- AlAs(110) (clean surface), reaction Si2H6(g) → SiH3* + SiH3* (dissociative adsorption; SiH3 goes to the Al atom and SiH3 to the As atom) at two bonded surface atoms (bare Al and bare As), 1.36 nm² supercell: r2SCAN+rVV10 TS bond length of the new Si-Al bond 2.72 Å, TS bond length of the new Si-As bond 2.52 Å, Si-Si distance at the transition state (a bond that the reaction breaks) 2.58 Å, lower bound on the magnitude of the unstable-mode frequency at the transition state 232 cm^-1
- gaseous AlMe3(NHMe2), name: (dimethylamine)trimethylaluminium: binary-encounter-Bethe (BEB) theory on G0W0 levels//ωB97X-D3(BJ) (remark: not checked against measurements) total ionization cross section at an incident electron energy of 70 eV 22.3 Å², total ionization cross section at an incident electron energy of 100 eV 21.3 Å², total ionization cross section at an incident electron energy of 200 eV 16.5 Å², total ionization cross section at an incident electron energy of 500 eV 9.50 Å², total ionization cross section at an incident electron energy of 1000 eV 5.71 Å²
- tetragonal PbTiO3 (P4mm), P on O's site, on the 2c site with 2 Ti neighbours at a mean 1.97 Å: r²SCAN shortest P–O bond length, q = +7 1.62 Å, displacement of P from the lattice site in charge state +7 1.98 Å, shortest P–O bond length, q = +6 1.65 Å, displacement of P from the lattice site in charge state +6 1.96 Å, shortest P–O bond length, q = +5 1.70 Å, displacement of P from the lattice site in charge state +5 1.97 Å
- alpha-Al2O3 (R-3c), Zn on Al's site next to a vacancy of Al, charge -1, spin 3/2, about C1 symmetry, nucleus: O with 4 Al at 1.86 to 2.07 Å, 4.86 Å from the atom with the most spin: HSE (remark: the ground state is unsure) atomic p spin population ρp (PAW sphere) 0.124 electrons
- amorphous In-Ga-Zn oxide (In:Ga:Zn = 1:1:4), O atom (bonded to 3 Zn; 3.50 Å from the defect) at an O vacancy with one H 2.9 Å away (charge -1; as H on metal; the missing O was bonded to 4 Zn; the metals nearest to the vacant site are Zn at 1.1 Å, Zn at 1.6 Å, Zn at 2.2 Å, Zn at 3.2 Å and Zn at 3.3 Å): r²SCAN (remark: not checked against measurements; a learned potential made the glass; metals trap two of the electrons, and in HSE06 such forms are almost never as stable as charge +1; includes a lasting rearrangement of the glass; without the cell's charged background, about 0.2 eV higher per unit of positive charge; with the core hole its sign may differ) initial-state O 1s core-level binding energy shift relative to the O average in the defect-free film -0.54 eV, initial-state oxygen 1s core-electron binding energy minus that of the same atom without the defect -0.03 eV
- wurtzite AlN (P63mc), Li on Al's site, charge 0, spin 1, about Cs symmetry, nucleus: Al with 4 N at 1.87 to 1.91 Å, 1.91 Å from the atom with the most spin: PBEsol on HSE06 geometries (remark: the isotropic part lacks core polarization) ²⁷Al Fermi contact coupling A_iso -8.91 MHz, b(²⁷Al) = (A∥ − A_iso)/2 0.58 MHz
- Ta2C (P-3m1), bismuth substitutional on tantalum, element-rich limits at μi = μi(pure element) or where a vacancy formation energy reaches zero, other compounds neglected: PBEsol on r2SCAN geometries (remark: not checked against measurements) dissolution energy of Bi from bulk Bi (Ta-rich) 5.02 eV, dissolution energy of Bi from bulk Bi (C-rich) 4.02 eV
- polar o-phase (Pca21) HfO2 (011) film with 8 layers of metal ions and vacuum on both sides, polar c axis, 3 NH substituting for O per face in a 37 Å² surface cell: one-shot HSE06 on r2SCAN+rVV10 orbitals and geometries (remark: not checked against measurements; includes the effect of the field from its faces' net charge; the bare film is only metastable; it may have no barrier to the lower form; only metastable) substitution energy relative to the clean slab, per O replaced by NH, with NH3 as reactant and H2O as by-product (negative if exothermic) 0.902 eV
- a-InGaZnO (In:Ga:Zn = 1:4:1), Ga atom (bonded to 4 O; 3.19 Å from the defect) at interstitial H (charge -1; as a hydroxyl; nearest metals Ga at 2.4 Å, Ga at 2.4 Å, Ga at 2.5 Å, In at 2.6 Å and Ga at 2.8 Å): r²SCAN (remark: not checked against measurements; a learned potential made the glass; metals trap two of the electrons, and in HSE06 such forms are almost never as stable as charge +1; includes a lasting rearrangement of the glass; without the cell's charged background, about 0.2 eV higher per unit of positive charge; with the core hole its sign may differ) initial-state Ga 1s core-level binding energy shift relative to the Ga average in the defect-free film -0.21 eV, initial-state gallium 1s core-electron binding energy minus that of the same atom without the defect 0.04 eV
- (100)-oriented Si0.5Ge0.5 with a bare surface (tilted dimers, p(2×2) superstructure), C atom (bonded to 2 C and O) of intact adsorbed acetylacetone (enol), adsorbed at a surface density of 0.82 × 10¹⁴ per cm²: PBEsol ΔSCF on r2SCAN+rVV10 geometries (remark: one random arrangement of the alloy; less sure, as electrons probably drifted into a level that the hole pulls down) C 1s core-level binding energy (CLBE, from the surface's pre-adsorption vacuum level, aligned to one measured peak) 290.87 eV
- Te-site-doped 2H-MoTe2 (P63/mmc) with an atomic ratio I/(Te + I) of 1% (2.6×10²⁰ cm⁻³), ordered uncharged dopants in a bulk layered crystal, r2SCAN+rVV10-optimized lattice of the undoped material, spin-orbit effects ignored: LAK on r2SCAN+rVV10 geometries (remark: not checked against measurements) ΔE_VBM (doped minus undoped, host cores aligned) -0.012 eV, spectral weight retained by the valence band edge 99 %, I character of the VBM 0.1 %, ΔEC on doping (host-core aligned) -0.025 eV, unfolded spectral weight of the conduction band minimum 97 %, I contribution to the conduction band minimum 0.7 %
- amorphous-phase La2O3, reaction La-O + NH3 → La-NH2 + H-O of one molecule with one La-O bond, one typical site with d(La–O) = 2.36 Å, CN(attacked La) = 6 O, CN(leaving O) = 4 La, ∠La–O–La = 100°, 120° and 133° to this bond: transition-state theory on r2SCAN+rVV10 (remark: not checked against measurements; a learned potential made the glass; other bonds change too; the search is unsure in glasses with a metal; includes the molecule's move from another atom, where it may react more easily; the attacked bond doesn't fully break; a higher saddle may lie on the way; no tunnelling or back reaction) lg k at 400 °C (rate constant k in s⁻¹, reactant molecule already beside the bond) 8.3, lg k at 900 °C (rate constant k in s⁻¹, reactant molecule already beside the bond) 10.4
- the reaction Al(CH3)3Cl* + NiCl* → Al(CH3)2Cl* + Ni(CH3)Cl* on Al-terminated Ni2Al3(10-11): r2SCAN+rVV10//rev-vdW-DF2 (remark: the same calculation in rev-vdW-DF2 missed its lab check; the barrier may be far too high, as the path may not begin at the reactant's lowest pose; only an estimate, as no saddle converged) activation energy relative to the separately adsorbed reactants 1.12 eV
- an N vacancy near the interface of amorphous Al2O3 on amorphous Si3N4, 4.1 Å into the amorphous Si3N4 from interface 2, at a site bonded to 2 Si: TASK (remark: one site in one model; its rebonding leaves an atom further out short of a bond; the same calculation in HSE06 missed its lab check) effective U for charge state +1 2.49 eV
- Cu (Fm-3m), brittle cleavage along a (111) sheet of Sn solutes occupying Cu lattice sites, Γ_Sn = 9.04 nm⁻² (1 per 2 primitive 2D cells), cell charge q = 0, cleaved between atomic planes spaced by 2.06 Å: PBEsol on rescaled r2SCAN geometries (remark: not checked against measurements; the guests by themselves already part the crystal) change in unrelaxed cleavage energy per Sn atom with respect to the pristine crystal -1.25 eV, maximum traction under rigid separation (estimated at the r2SCAN peak-traction opening) 9.88 GPa, relative change in cohesive strength vs. the pure crystal (estimated at the r2SCAN peak-stress separation) -58.1 %
- bare Si(100)-p(2×2) with asymmetric dimers, reaction AlMe2Cl → AlMeCl* + Me* (dissociative adsorption), 1.18 nm² supercell: RPBE//r2SCAN+rVV10 (remark: not checked against measurements) reactant adsorption energy (negative if bound) -1.16 eV, E(product) − E(separated reactants) -1.68 eV, reaction energy referenced to the separated reactants, for the most favorable site found -1.83 eV
- monoclinic ZrO2 (P21/c), Pd on Zr's site, net spin 2 μB at charge +2 and 1 μB at charge +1, in a metastable form at charge +2: DD-r2SCAN (remark: the same atoms are lower as another defect; the host also self-traps holes; such values missed their lab check) Franck-Condon photoionization energy for hole release from charge +2 1.97 eV
- CH3O adsorbed on Mo(321) with an I precoverage of 5.4 nm⁻², surface cell area 1.11 nm²: rev-vdW-DF2 net adsorbate charge (Bader partitioning of the electron density) -0.60 e, change in surface work function after adsorption -0.24 eV, wavenumber of the stiffest harmonic adsorbate mode 2991 cm^-1
- anatase TiO2:Sb (I41/amd) with Sb_Ti on 6.25% of Ti sites, 1.8×10²¹ cm⁻³, periodic neutral impurities, r2SCAN lattice of the undoped host, spin-orbit coupling neglected: HSE06 on r2SCAN geometries (remark: this method missed its lab check) c-axis electron conductivity mass of the pristine host under equivalent rigid-band n-type doping 10.8 m0, in-plane (⊥ c) electron optical mass for the rigid-band host at equal carrier concentration 0.698 m0
- Ge(111) bearing one H per top Ge atom, following adsorption of 1.6 H per nm², removal of one surface atom as GeH(g), 1.25 nm² surface cell: r2SCAN+rVV10 (remark: not checked against measurements; a rebuilt layer, which a real surface needn't reach; an upper bound) energy of removal at the most favourable site found, using surface ligands where any are needed 5.74 eV
- reaction Si2Cl6* → 2 SiCl3* on Ni/Si-terminated NiSi(111) precovered with 7.8 Ni per nm², surface cell area 1.16 nm²: harmonic transition-state theory on RPBE//rev-vdW-DF2 (remark: the path may rise further; only an estimate, as no saddle converged; may be too fast, as any rise to the separated fragments isn't counted) log10 of the reactive sticking probability at 300 °C -10.1
- amorphous In-Zn-O with In:Zn = 1:1, In atom (bonded to 5 O; 3.87 Å from the defect) at an O vacancy with one H 2.3 Å away (charge -1; as H on metal; the missing O was bonded to 1 In and 3 Zn; the metals nearest to the vacant site are In at 1.5 Å, Zn at 1.7 Å, Zn at 1.9 Å, Zn at 2.4 Å and Zn at 3.4 Å): r²SCAN (remark: such values missed their lab check, which had only other elements; a learned potential made the glass; it may ionize in a larger cell; metals trap two of the electrons, and in HSE06 such forms are almost never as stable as charge +1) ¹¹⁵In quadrupolar coupling constant C_Q 245 MHz, EFG asymmetry parameter η 0.25
- amorphous InGaZnO4 of low density (5.24 g/cm³), O vacancy with one H 2.5 Å away (charge 0; as H on metal; the missing O was bonded to 1 In, 1 Ga and 1 Zn; the metals nearest to the vacant site are In at 2.0 Å, Zn at 2.2 Å, In at 2.6 Å, Ga at 3.1 Å and Zn at 3.1 Å): HSE (remark: not checked against measurements; a learned potential made the glass; a separate and much higher structure than the next lower charge's) excess energy over the mean of the next higher and next lower charge states (positive means never the ground state) 1.93 eV
- amorphous In-Ga-O with In:Ga = 2:1, In atom (bonded to 5 O; 3.33 Å from the defect) at an O vacancy holding one H (charge +1; as H on metal; the missing O was bonded to 2 In and 1 Ga; nearest metals Ga at 1.9 Å, In at 2.1 Å, In at 2.7 Å, In at 3.3 Å and In at 3.5 Å): r²SCAN (remark: such values missed their lab check, which had only other elements; a learned potential made the glass) ¹¹⁵In quadrupolar coupling constant C_Q 143 MHz, EFG asymmetry parameter η 0.85